Calculated properties

[LAK on r2SCAN geometries] a-In-Ga-O (cation ratio In:Ga = 1:5), O atom (bonded to 3 Ga; 3.77 Å from the defect) at interstitial H (charge -1; as a hydroxyl; nearest metals In at 2.5 Å, Ga at 2.6 Å, Ga at 2.6 Å, In at 3.0 Å and Ga at 3.2 Å) (remark: such values missed their lab check; a learned potential made the glass; metals trap two of the electrons, and in HSE06 such forms are almost never as stable as charge +1): C_Q (e²qQ/h) of ¹⁷O = 6.59 MHz
[DFT (r2SCAN)] heavily doped Ge (Fd-3m) with Ti substituting for 0.781% of the host atoms (3.4×10²⁰ cm⁻³), periodic dopants in charge state q = 0, undoped lattice parameters from r2SCAN, w/o SOC, CB edge taken as Ec(L) (remark: not checked against measurements): doping-induced energy shift of the bottom level of the split CB edge manifold = 0.020 eV, spectral weight (split conduction band edge, lowest level) = 72 %, dopant-induced shift of the second-lowest CBM sublevel = 0.125 eV, CB-edge spectral weight in the 2nd-lowest split level = 16 %